{"formula": "gaseous Y(OH)3⁻", "case": "doublet, anion of: trihydroxoyttrium", "xc": "ωB97X-D3(BJ)", "remark": "a structure keeps a stray imaginary mode", "Y Hirshfeld charge [e]": 0.14, "net Hirshfeld charge per coordinated OH group [e]": -0.38, "Hirshfeld spin density on Y": 0.95, "spin population of each hydroxido ligand (Hirshfeld)": 0.02}